## PdCs₂Se₂ in Immm, no. 71
PET-OMAD-S (machine-learned potential) results
atomic volume: 31.1 Å3/atom

## TiSi in Fm-3m
HSE results
density of states N(E) averaged over approximately E_F ± 0.4 eV: 0.215 states/eV per atom
maximum phonon frequency at Γ (simulation cell): 412.9 cm-1

## GeC in R3̄m, no. 166, (0001) in-plane biaxial strain of -0.5%
mBJ results
computed energy gap: 1.06 eV

## MgHgZn2Te4 in I-42m
DD-r²SCANH results
computed energy gap: 2.06 eV

## Cs2SnI3Br in I4mm
GAM results
remark: doubtful
mean high-frequency relative permittivity: 4.019
zero-frequency electronic refractive index (directional average): 2.005

## In₂Ni₃Ti in P4/mmm, no. 123
MGGAC results
density of states N(E) averaged over approximately E_F ± 0.2 eV: 0.346 states/eV per atom

## YHOSe in P2₁/m, no. 11
HSE results
remark: without LO-TO splitting
highest optical phonon frequency at Γ: 3698 cm-1

## Al₃Pt₅ in Cmmm, no. 65
EAM (force field) results
remark: doubtful: it relaxed to a cell whose proportions differ from the given one's by over 8%; without LO-TO splitting
highest optical phonon frequency at Γ: 299 cm-1

## GaAlN2 in Pmm2
DD-r²SCANH results
computed energy gap: 4.61 eV

## Y4SiSeS2 in P2/m
r²SCAN results
density of states N(E) averaged over approximately E_F ± 0.2 eV: 0.327 states/eV per atom

## Ti₂ZrB₂ in I4/mmm, no. 139
GGA-PBEsol results
remark: without LO-TO splitting
highest optical phonon frequency at Γ: 779 cm-1

## Zn₂CdBeSe₄ in Pmm2, no. 25
r²SCAN results
harmonic mean of the directional hole effective masses: 0.319 m_e

## YRhPt in Imma
optB88-vdW results
density of states N(E) averaged over approximately E_F ± 0.2 eV: 0.842 states/eV per atom

## CsRbTe in F-43m
r²SCAN results
atomic volume: 56.3 Å3/atom

## Al₆Rh₃Ni in Amm2, no. 38
GGA-PBEsol results
density of states N(E) averaged over approximately E_F ± 0.4 eV: 0.421 states/eV per atom
maximum phonon frequency at Γ (simulation cell): 389.9 cm-1

## NiPd₄ in I4/mmm, no. 139, uniaxial strain ε = +1% along [110]
r²SCAN-L results
net magnetic moment μ: 0.43 μB/atom